ωB97M-V//ωB97X-D3(BJ) gives the gas-phase dissociative ionization e⁻ + AcOEt → CH3CHOC(O)CH3⁺ + H + 2 e⁻ (parent molecule: ethyl acetate) a thermochemical onset at 0 K of 10.68 eV.